Computed values

With r²SCAN, we obtain for K2Nb5O9 [P4/mmm, no. 123] a bulk modulus B of 197 GPa. Calculations on Al39HfN40 [Cm, no. 8] with r²SCAN yield a bulk modulus B of 207 GPa. Calculations on InGaW3O12 [P2_13, no. 198] with GGA-PBEsol yield a bulk modulus B of 40 GPa. Calculations on ZnAl8As6Se4 [C222, no. 21] with r2SCAN+rVV10 yield a bulk modulus B of 63 GPa. With r²SCAN, we obtain for Ga4Al12SiAs15 [I-43m, no. 217] a bulk modulus B of 74 GPa. With r²SCAN, we obtain for TiMo2Ga2B4 [Immm, no. 71] a bulk modulus B of 235 GPa. With r²SCAN, we obtain for Al2SiO5 [Pnnm, no. 58] a bulk modulus B of 159 GPa. When it is measured, the bulk modulus is 162 GPa (andalusite, 298 K, adiabatic, isotropic average). With r2SCAN+rVV10, we obtain for ScInSe2 [R-3m, no. 166] a bulk modulus B of 31 GPa. With r²SCAN, we obtain for ScTiSb [P4/nmm] a bulk modulus B of 95 GPa. With r2SCAN+rVV10, we obtain for K5Pd7Sc5Te19 [P3m1, no. 156] a bulk modulus B of 50 GPa. Calculations on K2TlIn9Ga6O24 [C2/m, no. 12] with r²SCAN yield a bulk modulus B of 155 GPa. Calculations on Hf5Si3 [P6_3/mcm, no. 193] with r²SCAN yield a bulk modulus B of 147 GPa. With r²SCAN, we obtain for NaAg3Hg2Ge2S8 [P-4, no. 81] a bulk modulus B of 53 GPa. With r²SCAN, we obtain for Hg2ZnS3 [Cmc2_1, no. 36] a bulk modulus B of 64 GPa. Calculations on Zn2(AsO4)(OH) [Pnnm, no. 58] with r²SCAN yield a bulk modulus B of 89 GPa. Calculations on NaMgH3 [Pnma, no. 62] with r²SCAN yield a bulk modulus B of 41 GPa. With r²SCAN, we obtain for TaW2Pd [P4/mmm, no. 123] a bulk modulus B of 265 GPa. With r²SCAN, we obtain for gamma''-NbNi3 [I4/mmm] a bulk modulus B of 230 GPa. Calculations on AgCuSb2S4 [C2/c, no. 15] with r2SCAN+D4 yield a bulk modulus B of 31 GPa. With r²SCAN, we obtain for Ba3O2(O2) [I4/mmm] a bulk modulus B of 66 GPa. Calculations on Ga2GeSe2 [P3m1, no. 156] with r2SCAN+rVV10 yield a bulk modulus B of 35 GPa. Calculations on CaF2 [Fm-3m] with r²SCAN yield a bulk modulus B of 90 GPa. In the lab, it shows a bulk modulus of 86.4 GPa (fluorite). Calculations on K2PaTaO6 [Fm-3m, no. 225] with r²SCAN yield a bulk modulus B of 172 GPa. Calculations on ScGaO3 [Pnma, no. 62] with r²SCAN yield a bulk modulus B of 209 GPa. With r²SCAN, we obtain for Lu2HfO5 [Pnma] a bulk modulus B of 161 GPa. Calculations on Na3LiDy4Cu24O32 [Im-3, no. 204] with r2SCAN+U yield a bulk modulus B of 164 GPa. With r2SCAN+rVV10, we obtain for LiZn8Be6AlS16 [P1] a bulk modulus B of 83 GPa. Calculations on Os2Al2Si [P4/nmm, no. 129] with r²SCAN yield a bulk modulus B of 233 GPa. With r²SCAN, we obtain for HfNi4Ga [F-43m, no. 216] a bulk modulus B of 196 GPa. With r²SCAN, we obtain for ScMo2In2C2 [P6_3/mmc, no. 194] a bulk modulus B of 149 GPa. Calculations on AlB4C6N2 [Amm2, no. 38] with r²SCAN yield a bulk modulus B of 107 GPa. Calculations on Ag3CrF6 [P2_1/c, no. 14] with r²SCAN yield a bulk modulus B of 62 GPa.